compound, space group, case, functional, remark, result
NbOI2-type phase of monolayer NbOI2, -, "biaxial strain ε = -2%, zero polar displacement, lattice fixed to that of the polar phase", DFT (PBEsol), not checked against measurements; it has no polar well, ΔE relative to the polar phase 0.0 meV per 8-atom cell
H-terminated Si(100)-(2×1) (one H per dimer atom), -, "gain peak (mostly the C-H stretch of CH2 bonded to C and N) in the infrared difference spectrum (after less before, reacting groups only, field normal to the surface, 20 cm-1 line width) of the step Si-H* + Hf(NEtMe)4 → Si-NEtMe* + HfH(NEtMe)3, cell covering 1.2 square nanometres", r2SCAN+rVV10, the product may have lower forms, vibrational frequency in the harmonic approximation 2994 1/cm
gas-phase reaction Se(OH) → Se + OH, -, -, a collision-limit estimate on CCSD(T)//PBE0-D3(BJ), not checked against measurements, "log10 k∞ (s⁻¹), upper bound, 200 °C -13.6; log10 k∞ (s⁻¹), upper bound, 300 °C -8.5; log10 k∞ (s⁻¹), upper bound, 400 °C -4.9"
Si absorbed interstitially just under the (110) surface of Ta, -, "Si in its lowest-energy position at 2.15–4.3 Å depth, 1.6 atoms nm⁻²", BEEF-vdW on rescaled rev-vdW-DF2 geometries, "the same calculation in rev-vdW-DF2 missed its lab check on pure metals; metastable, as a structure with a displaced host atom lies over 1 eV lower", "absorption energy (Si taken from solid Si, negative if exothermic) 2.41 eV; relative energy vs. surface Si 3.06 eV"
interstitial H2 in a-InGaZnO with In:Ga:Zn = 3:1:2, -, mean over near-void sites, r2SCAN + transition-state theory, a learned potential made the glass; not checked against measurements, "log10 k for the minimum-barrier hop of H2 to a new site (k in s⁻¹), q = 0, at 100 °C -1.3; log10 k for the minimum-barrier hop of H2 to a new site (k in s⁻¹), q = 0, at 250 °C 2.5; log10 k for the minimum-barrier hop of H2 to a new site (k in s⁻¹), q = 0, at 400 °C 4.6"
germanium (Ge), Fd-3m, "(111) ISF, εxx = εyy = −2% with x and y in the plane, one per 46 Å in a periodic cell", HSE06 on r2SCAN geometries, not checked against measurements, "calculated reference band gap, defect-free bulk 0.692 eV"
chain-C6 adsorbed on Ru/Si-terminated CsCl-type RuSi(110), -, chain-C6: a chain of bare carbon atoms, optB88-vdW//rev-vdW-DF2, the same calculation in rev-vdW-DF2 missed its lab check, E_form using CH4 gas and H2 gas as references 11.72 eV
Si(CH3)3(N(C(CH3)(NCH(CH3)2))(CH(CH3)2)) adsorbed on Cu(111), -, -, rev-vdW-DF2, this method missed its lab check on binding energies, harmonic Gibbs free energy of adsorption at 10 Pa and 200 °C 0.51 eV; harmonic Gibbs free energy of adsorption at 10 Pa and 300 °C 0.79 eV; harmonic Gibbs free energy of adsorption at 10 Pa and 400 °C 1.07 eV
gaseous SiCl(NMe2)3, -, -, PBE0-D3(BJ), -, electric dipole moment 2.27 D; HOMO level -6.39 eV; calculated HOMO–LUMO gap 6.09 eV; zero-point vibrational energy (ZPVE) 658.8 kJ mol⁻¹; S°(298 K) 533 J/(mol K); harmonic wavenumber of the strongest infrared band 1031 1/cm
hydrogenated amorphous carbon with 36 atomic percent hydrogen (simulated as C96H54), -, "one Ar atom, lowest-energy solute site in one amorphous cell, centred 2.35 Å from the nearest atom of the solute-free host, minimum solute–host separation r(Ar–H) = 2.44 Å", r2SCAN on r2SCAN+rVV10 geometries, not checked against measurements; the glass is a bond-switching model, incorporation energy relative to the isolated gas species (negative if bound) 0.50 eV
single fluorine atom on the (0001) face of ruthenium, -, -, DFT (PBEsol), the same calculation in r2SCAN+rVV10 missed its lab check on barriers, "Ed (hopping, easiest direction) 0.097 eV"
intermediate of the gas-phase protolysis Ir(acac)(cod) + HI → Ir(cod)I + Hacac, -, "singlet, whose only reacting bonds are the old Ir-O and the new Ir-I, off the path; Hacac: acetylacetone (enol), acac: acetylacetonate, cod: 1,5-cyclooctadiene", ωB97X-D3(BJ), -, H–O separation for the bond created by the reaction 2.46 Å; Mayer bond order of the H–O bond formed in the reaction 0.00